First-principles data

perovskite-type SrTiO$_3$ co-doped on the Ti sublattice with 1 In and 1 Nb per 8 formula units, minimum-energy configuration among those sampled, fully optimized, P1 symmetry, a ≤ b ≤ c in pseudocubic notation, monodomain, clamped-cell response at 0 K / r²SCAN+rVV10 with PBEsol's Born charges and ε∞ (remark: this method missed its lab check; seems to include a switch that may be irreversible; the cell is polar, so this may be a frozen ferroelectric's response; omits the quantum motion that keeps real SrTiO3 non-polar) / relative permittivity ε$_r$ in the a direction from the D–E chord between ±1 MV/cm: 192 / field-induced polarization along a at 1 MV/cm (stiffer sense): 8.60 μC cm⁻² / W$_{st}$ (1 MV/cm, E ∥ a, stiffer sense): 3.52 J/cm³ / induced dipole moment per unit volume along a at 1 MV/cm (softer bias polarity): 25.17 μC cm⁻² / stored energy density at 1 MV/cm along a (softer field polarity): 3.75 J/cm³
perovskite-type BaTiO$_3$ co-doped on the Ti sublattice with 1 Mg and 1 W per 8 formula units, most stable arrangement identified, unstressed, Cm (No. 8), pseudo-cubic frame a ≤ b ≤ c, mechanically clamped monodomain at 0 K / GGA-PBEsol (remark: the same calculation in r2SCAN+rVV10 missed its lab check; seems to include a switch that may be irreversible; the cell is polar, so this may be a frozen ferroelectric's response) / ε$_r$ along b between E = −1 and +1 MV/cm: 128 / induced polarisation along the b axis at 1 MV/cm, in the stiffer sense: 5.72 μC cm⁻² / energy storage density at 1 MV/cm along b, in the stiffer direction: 2.54 J/cm³ / field-induced polarization at 1 MV/cm along b in the softer sense: 16.70 μC cm⁻² / energy storage density at 1 MV/cm along b, in the softer direction: 6.03 J/cm³
TiO$_2$ (anatase, 16 f.u.) with Ti partially replaced by 2 In and 1 Mo, lowest-energy configuration found, relaxed to zero stress, space group C2, parent anatase axes with a ≤ b, single domain at 0 K and constant strain / GGA-PBEsol (remark: the same calculation in r2SCAN+rVV10 missed its lab check; functionals disagree on whether it's polar; seems to include a switch that may be irreversible; the cell is polar, so this may be a frozen ferroelectric's response) / ε$_r$ along b between E = −1 and +1 MV/cm: 83.4 / induced polarisation along the b axis at 1 MV/cm, in the stiffer sense: 4.80 μC cm⁻² / energy storage density at 1 MV/cm along b, in the stiffer direction: 2.35 J/cm³ / field-induced polarization at 1 MV/cm along b in the softer sense: 9.79 μC cm⁻² / energy storage density at 1 MV/cm along b, in the softer direction: 2.47 J/cm³
SrO:Ba (rock salt, 1 Ba_Sr in 16 f.u.), stress-free, space group Im-3m, pseudocubic axes a ≤ b ≤ c, single domain at 0 K and fixed strain / GGA-PBEsol (remark: not checked against measurements) / ε$_r$ along c between E = −1 and +1 MV/cm: 21.6 / electric-field-induced polarisation in the c direction at 1 MV/cm: 1.83 μC cm⁻² / stored energy density U under an electric field of 1 MV/cm along c: 0.92 J/cm³
KNbO$_3$ (perovskite), film orientation: (110), biaxial strain: 0%, space group: R3m, axes: pseudocubic with a ≤ b, single domain, fixed strain, 0 K / r²SCAN+rVV10 with PBEsol's Born charges and ε∞ (remark: this method missed its lab check; the cell is polar, so this may be a frozen ferroelectric's response; one mode may be slightly unstable) / out-of-plane dielectric constant between fields of ±1 MV/cm: 34.4 / electric-field-induced polarisation at 1 MV/cm along the stiffer of the two film-normal directions: 2.72 μC cm⁻² / capacitive energy density at 1 MV/cm (E ⊥ film plane, stiffer bias direction): 1.32 J/cm³
Ruddlesden-Popper Sr5Ti4O13 with 2 La for Sr and 2 Al for Ti in 2 formula units, lowest arrangement found, stress-free, space group P-1, the ideal Ruddlesden-Popper cell's axes a ≤ b, single domain at 0 K and fixed strain / r²SCAN+rVV10 with PBEsol's Born charges and ε∞ (remark: this method missed its lab check; its symmetry isn't settled) / relative permittivity ε$_r$ in the a direction from the D–E chord between ±1 MV/cm: 62.4 / field-induced polarization along a at 1 MV/cm: 5.44 μC cm⁻² / stored energy density ∫E dP from 0 to 1 MV/cm along a: 2.65 J/cm³
perovskite BaZrO3 with 1 Sc for Zr and 1 F for O in 8 formula units, lowest arrangement found, stress-free, space group Pm, pseudocubic axes a ≤ b ≤ c, single domain at 0 K and fixed strain / r²SCAN+rVV10 with PBEsol's Born charges and ε∞ (remark: not checked against measurements; the cell is polar, so this may be a frozen ferroelectric's response; its symmetry isn't settled) / ε$_r$ along c between E = −1 and +1 MV/cm: 44.9 / induced dipole moment per unit volume at 1 MV/cm along +c or −c, whichever is dielectrically stiffer: 3.88 μC cm⁻² / stored energy density U for a 1 MV/cm field in the less polarizable sense of the c axis: 1.92 J/cm³ / polarization change ΔP from 0 to 1 MV/cm along the softer of the ±c directions: 3.90 μC cm⁻² / stored energy density at 1 MV/cm along c (softer field polarity): 1.94 J/cm³
CaTiO$_3$ perovskite (2 Er_Ti + 1 O vacancy per 8 f.u.), minimum-energy configuration among those sampled, fully optimized, P1 symmetry, a ≤ b ≤ c in pseudocubic notation, monodomain, clamped-cell response at 0 K / LDA (remark: the same calculation in r2SCAN+rVV10 missed its lab check; the cell is polar, so this may be a frozen ferroelectric's response; r2SCAN+rVV10 overestimates undoped CaTiO3's permittivity) / ε$_r$ along b between E = −1 and +1 MV/cm: 48.4 / induced polarisation along the b axis at 1 MV/cm, in the stiffer sense: 4.02 μC cm⁻² / energy storage density at 1 MV/cm along b, in the stiffer direction: 2.02 J/cm³ / field-induced polarization at 1 MV/cm along b in the softer sense: 4.36 μC cm⁻² / energy storage density at 1 MV/cm along b, in the softer direction: 2.26 J/cm³
Ruddlesden-Popper Sr5Ti4O13 with 2 Sn for Ti in 2 formula units, lowest arrangement found, stress-free, space group Cc, the ideal Ruddlesden-Popper cell's axes a ≤ b, single domain at 0 K and fixed strain / GGA-PBEsol (remark: the same calculation in r2SCAN+rVV10 missed its lab check; functionals disagree on whether it's polar; seems to include a switch that may be irreversible; the cell is polar, so this may be a frozen ferroelectric's response) / ε$_r$ along b between E = −1 and +1 MV/cm: 152 / induced polarisation along the b axis at 1 MV/cm, in the stiffer sense: 9.47 μC cm⁻² / energy storage density at 1 MV/cm along b, in the stiffer direction: 4.13 J/cm³ / field-induced polarization at 1 MV/cm along b in the softer sense: 17.20 μC cm⁻² / energy storage density at 1 MV/cm along b, in the softer direction: 5.36 J/cm³
(Ca, Zr) co-substituted perovskite SrTiO$_3$ (4 Ca on Sr sites and 4 Zr on Ti sites per 8 formula units), one special quasirandom structure, stress-free geometry, space group P1, pseudocubic a ≤ b ≤ c, mechanically clamped single domain at 0 K / LDA (remark: the same calculation in r2SCAN+rVV10 missed its lab check; the perovskite cell's tilts and polarity may come from its cation order; the cell is polar, so this may be a frozen ferroelectric's response; omits the quantum motion that keeps real SrTiO3 non-polar) / relative permittivity ε$_r$ in the a direction from the D–E chord between ±1 MV/cm: 88.0 / field-induced polarization along a at 1 MV/cm (stiffer sense): 5.98 μC cm⁻² / W$_{st}$ (1 MV/cm, E ∥ a, stiffer sense): 2.69 J/cm³ / induced dipole moment per unit volume along a at 1 MV/cm (softer bias polarity): 9.42 μC cm⁻² / stored energy density at 1 MV/cm along a (softer field polarity): 3.75 J/cm³
Sc-substituted rutile TiO$_2$ (24-f.u. supercell, 2 Sc_Ti, 1 oxygen vacancy), lowest-energy configuration found, relaxed to zero stress, space group P1, ideal rutile axes with a ≤ b, single domain at 0 K and constant strain / r²SCAN+rVV10 with PBEsol's Born charges and ε∞ (remark: this method missed its lab check; the cell is polar, so this may be a frozen ferroelectric's response; undoped rutile TiO2 comes out much too soft) / ε$_r$ along c between E = −1 and +1 MV/cm: 242 / induced dipole moment per unit volume at 1 MV/cm along +c or −c, whichever is dielectrically stiffer: 19.54 μC cm⁻² / stored energy density U for a 1 MV/cm field in the less polarizable sense of the c axis: 8.14 J/cm³ / polarization change ΔP from 0 to 1 MV/cm along the softer of the ±c directions: 23.20 μC cm⁻² / stored energy density at 1 MV/cm along c (softer field polarity): 9.88 J/cm³
TiO$_2$ (anatase, 12 f.u.) with Ti partially replaced by 4 Zn and 8 Sb, clamped single-domain crystal at 0 K, lowest-energy atomic arrangement found, optimized at zero stress, space group Cm, referred to ideal anatase axes a ≤ b / GGA-PBEsol (remark: the same calculation in r2SCAN+rVV10 missed its lab check; the gap is narrow, which makes responses unsure) / ε$_r$ along b between E = −1 and +1 MV/cm: 12.4 / electric-field-induced polarisation in the b direction under 1 MV/cm: 1.01 μC cm⁻² / stored energy density U under an electric field of 1 MV/cm along b: 0.51 J/cm³